Computed values

We ran GGA-PBEsol on In4P3Sb [I-42m] and found that its volume is 27 Å³/atom. When SbSeBr [P63mc] (on the lattice of SbSeCl) is calculated with r2SCANh, the calculated band gap is 1.2 eV. In experiments on unstrained SbSeBr (SbSI type, Pnma), the band gap is 1.84 eV.